DFT results

According to r2SCAN, for the best-conducting or the mean polarisation, cubic Ca4Mg13Al12 (space group I-43m, no. 217) has a ħω_p of the lowest plasmon (most conductive polarisation or polarisation average) of 12.61 eV.

According to r2SCAN, for the best-conducting or the mean polarisation, monoclinic tantalum triselenide (space group P21/m, no. 11) (remark: above a zero of ε1 at 0.52 eV that is too damped to count) has a ħω_p of the lowest plasmon (most conductive polarisation or polarisation average) of 21.27 eV.

At the r2SCAN, for the best-conducting or the mean polarisation level, cubic Hg2Ga3 (space group I-43d, no. 220) shows a ħω_p of the lowest plasmon (most conductive polarisation or polarisation average) of 11.39 eV.

At the r2SCAN+rVV10, for the best-conducting or the mean polarisation level, orthorhombic Cu3Se4 (space group Amm2, no. 38) (remark: above a zero of ε1 at 1.56 eV that is too damped to count) shows a ħω_p of the lowest plasmon (most conductive polarisation or polarisation average) of 18.59 eV.

At the r2SCAN, for the best-conducting or the mean polarisation level, tetragonal Ca4TlPb3 (space group I4/mmm, no. 139) shows a ħω_p of the lowest plasmon (most conductive polarisation or polarisation average) of 10.98 eV.

According to r2SCAN+rVV10, for the best-conducting or the mean polarisation, trigonal AgCuZnAlSe4 (space group P3m1, no. 156) (remark: above a zero of ε1 at 1.11 eV that is too damped to count) has a ħω_p of the lowest plasmon (most conductive polarisation or polarisation average) of 15.54 eV.

At the r2SCAN, for the best-conducting or the mean polarisation level, Co3GeSi5 (space group P4/nmm) (remark: above a zero of ε1 at 1.86 eV that is too damped to count) shows a ħω_p of the lowest plasmon (most conductive polarisation or polarisation average) of 21.82 eV.

At the r2SCAN+rVV10, for the best-conducting or the mean polarisation level, orthorhombic Cu2Ge3As2Te2 (space group Imm2, no. 44) (remark: above a zero of ε1 at 0.54 eV that is too damped to count) shows a ħω_p of the lowest plasmon (most conductive polarisation or polarisation average) of 16.71 eV.

According to r2SCAN, for the best-conducting or the mean polarisation, trigonal SrY5P2S4 (space group P-3m1, no. 164) has a ħω_p of the lowest plasmon (most conductive polarisation or polarisation average) of 1.94 eV.

At the r2SCAN, for the best-conducting or the mean polarisation level, tetragonal LiMg4InSi (space group P4/mmm, no. 123) (remark: above a zero of ε1 at 0.68 eV that is too damped to count) shows a ħω_p of the lowest plasmon (most conductive polarisation or polarisation average) of 12.27 eV.

At the r2SCAN+D4, for the best-conducting or the mean polarisation level, rhombohedral Y4ZrN3Cl4 (space group R-3m, no. 166) (remark: above a zero of ε1 at 2.54 eV that is too damped to count) shows a ħω_p of the lowest plasmon (most conductive polarisation or polarisation average) of 14.94 eV.

According to r2SCAN, for the best-conducting or the mean polarisation, hexagonal Na2Ba2O (space group P63/mmc, no. 194) has a ħω_p of the lowest plasmon (most conductive polarisation or polarisation average) of 3.95 eV.